Simulation summary

compound, space group, system, method, remark, result, experiment
polar orthorhombic (Pca21) Hf0.5Zr0.5O2 with Y on 6.25% of the cation sites and F on 3.12% of the anion sites, -, "stress-free, one quasi-random Hf15Zr15Y2O62F2 cell", HSE06, not checked against measurements, cell parameter a 5.274 Å; lattice constant b 5.063 Å; c lattice parameter 5.098 Å, -
perovskite compound BaSnO₃, -, "(111) film at +2% biaxial strain, space group R-3c, pseudocubic axes a ≤ b ≤ c", LDA, not checked against measurements; functionals give different space groups, lattice parameter along the a axis 4.122 Å; lattice parameter b 4.122 Å; unit cell parameter c 4.122 Å; volume per formula unit 69.97 Å³; average bond angle at anions shared by neighboring octahedra 172.2 deg; largest cell-angle deviation Δθ_max from 90° 1.3 deg, -
wurtzite AlN with Be on 16.7% of the cation sites and Zr on 16.7% of the cation sites, -, "stress-free, one quasi-random Al32Be8Zr8N48 cell", PBEsol, not checked against measurements, cell parameter a 3.177 Å; c lattice parameter 4.899 Å, -
body-centered cubic K, -, -, r2SCAN, -, unit-cell edge length a 5.349 Å, "a = 5.33 Å (bcc, 300 K)"
Al-doped polar orthorhombic Hf₀.₅Zr₀.₅O₂ (Pca2₁) with Al on 6.25% of cation sites and charge-compensating vacancies on 1.56% of O sites, -, "stress-free, one quasi-random Hf15Zr15Al2O63 cell", r2SCAN, not checked against measurements, cell parameter a 5.261 Å; lattice constant b 5.030 Å; c lattice parameter 5.065 Å, -
perovskite-type SrHfO₃ incorporating 1 Sc on the Hf sublattice and 1 H in the interstices per 8 formula units, -, "lowest arrangement found, stress-free, space group P1, pseudocubic axes a ≤ b ≤ c", PBEsol, not checked against measurements, lattice parameter along the a axis 4.062 Å; lattice parameter b 4.080 Å; unit cell parameter c 4.083 Å; volume per formula unit 67.66 Å³; average bond angle at anions shared by neighboring octahedra 155.9 deg; largest cell-angle deviation Δθ_max from 90° 0.6 deg, -
Ir₂CaGe₂, I4/mmm, -, r2SCAN, -, unit-cell edge length a 4.160 Å; unit-cell parameter c 10.359 Å, -
r-TiO₂ (rutile phase), -, "(100) film strained 50% of the way to the lattice of MoO2, space group Pnnm, the ideal rutile cell's axes", LDA, not checked against measurements, lattice parameter along the a axis 4.524 Å; lattice parameter b 4.683 Å; unit cell parameter c 2.838 Å; volume per formula unit 30.07 Å³, -
"wurtzite AlN with Sc on 50% of the cation sites, with the dopants confined to every second basal plane", -, "stress-free, Al24Sc24N48 cell", HSE06, -, cell parameter a 3.324 Å; c lattice parameter 5.142 Å, -
"HfO₂ (polar orthorhombic, No. 29) doped with Ga and Ta on 12.5% and 12.5% of the cation sites respectively", -, "stress-free, one quasi-random Hf24Ga4Ta4O64 cell", PBEsol, not checked against measurements, cell parameter a 5.246 Å; lattice constant b 4.964 Å; c lattice parameter 5.010 Å, -
SnNi₂Hf₂, P4/mbm, -, RPBE, the lattice has imaginary phonons at 295 K in one or more functionals, unit-cell edge length a 7.1416 Å; unit-cell parameter c 3.4308 Å, -
wurtzite GaN with 4.17% Li and 4.17% Nb on the cation sublattice, -, "stress-free, one quasi-random Ga44Li2Nb2N48 cell", r²SCAN+rVV10, not checked against measurements, cell parameter a 3.193 Å; c lattice parameter 5.178 Å, -
wurtzite AlN with 33.3% Mg and 16.7% V on the cation sublattice, -, "stress-free, one quasi-random Al24Mg16V8N48 cell", r2SCAN, not checked against measurements, cell parameter a 3.216 Å; c lattice parameter 5.030 Å, -
Zr₃Te, I4̄, -, r2SCAN, -, unit-cell edge length a 11.395 Å; unit-cell parameter c 5.663 Å, -
Mo₂Hf, P6₃/mmc, -, r2SCAN, -, unit-cell edge length a 5.350 Å; unit-cell parameter c 17.354 Å, "a = 5.345, c = 17.36 Å (MgNi2 type (C36))"
layered hexagonal (held flat) AlN with Ca on 25% of the cation sites and Hf on 25% of the cation sites, -, "stress-free, one quasi-random Al24Ca12Hf12N48 cell", r2SCAN, not checked against measurements, cell parameter a 3.586 Å; c lattice parameter 4.492 Å, -